Computed values

| Crystal | Symmetry | Functional | Result |
|---|---|---|---|
| Ag1 S1 Te1 Y1 | No. 166 | r2SCAN+rVV10 | calculated band gap 1.75 eV |
| La4IrIn2 | C2/m | r²SCAN | permittivity at 633 nm (ε1) -1.5; permittivity at 633 nm (ε2) 16 |
| Na2Zn3SnP4 | Cm | r²SCAN | distance to the next valence band 0.06 eV |
| Fe4 Ga8 Zr1 | No. 139 | r²SCAN | states at the Fermi level per eV per atom of its element (Zr 4d) 0.70; states at the Fermi level per eV per atom of its element (Fe 3d) 0.75; states at the Fermi level per eV per atom of its element (Ga 4s) 0.040; states at the Fermi level per eV per atom of its element (Ga 4p) 0.17 |
| Sr2Fe2Ge2C | C2/m | r²SCAN | resistivity times mean free path along worst axis 61.2 ×10⁻¹⁶ Ω m² |
| Ga1 Pt6 Ti1 | No. 123 | r²SCAN | bulk modulus 246 GPa |
| Ag1 Bi1 Pd1 Pt1 | No. 216 | r²SCAN | states at the Fermi level 0.43 per eV per atom |
| Cs2KPaS4 | P2/m | r2SCAN+rVV10 shifted to the HSE06 gap | onset of direct absorption at 1 per μm 3.05 eV; calculated onset above band gap 0.32 eV; onset of direct absorption at 10 per μm 3.41 eV; direct absorption at 589 nm 0.00 per μm; efficiency of an ideal solar cell 0.5 μm thick by direct absorption 3.7 % |
| I2 Sr1 | No. 61 | HSE | calculated band gap 4.94 eV |
| Au3 La4 Zn1 | No. 25 | r²SCAN | elastic constant (C44) 25.8 GPa; elastic constant (C55) 3.8 GPa; elastic constant (C66) 28.8 GPa |
| cubic Pu₃Ga | - | r²SCAN | nearest neighbours (Pu–Ga) 3.26 Å; nearest neighbours (Pu–Pu) 3.26 Å |
| Ge1 O5 P1 V1 | No. 2 | r2SCAN+U | bulk over shear modulus 0.93; longitudinal sound speed 5.14 km/s; transverse sound speed 3.41 km/s; mean sound speed 3.73 km/s; Debye temperature 479 K; minimum lattice thermal conductivity 1.2 W/(m K) |
| Br5 Mn1 Tl2 | No. 8 | r2SCAN+U+rVV10 | hole mass (at 6° from the normal to the ab plane) 0.84 m_e; hole mass (along b) 1.6 m_e; hole mass (at 6° from a) 5.9 m_e |
| ScMgZr2 | P4mm | r²SCAN | absorption of a small sphere in water (400 to 700 nm) 17 μm²/μm³; absorption of a small sphere in water (700 to 1350 nm) 4.4 μm²/μm³ |
| MnVF₅·2H₂O | No. 74 | r2SCAN+U | shear modulus 27.8 GPa; Young's modulus 71.8 GPa; Poisson ratio 0.29; density 2.86 g/cm³; hydrostatic bulk modulus 53.2 GPa; universal anisotropy index 0.42 |
| full-Heusler Co₂VSn | - | r²SCAN | mean Bader charge (Co) -0.54 e; mean Bader charge (V) 1.00 e; mean Bader charge (Sn) 0.07 e |